DFT results

Compound; Case; Theory; Remark; Result
the aqueous equilibrium [Co(C4H5O6)(H2O)4]⁺ ⇌ [Co(C4H4O6)(H2O)3] + H2O + H⁺; ligand, in any protonation state: L-tartrate; LC-ωPBE-D3(BJ)/SMD//B3LYP-D4 with no outer waters and a literature proton hydration energy; "the same calculation in ωB97M-V/SMD missed its lab check; the method's mean absolute error on like measurements is 4.1 log units"; acid ionization constant (pK_a) at 25 °C 0.0
HN(CH₃)₂ adsorbed on the (111) facet of CoSi₂ with Si as the terminating layer; -; optB88-vdW//rev-vdW-DF2; the same calculation in rev-vdW-DF2 missed its lab check; "E_ads (negative if bound) -1.25 eV; E_form (ref. CH₄(g), NH₃(g), H₂(g)) 0.63 eV"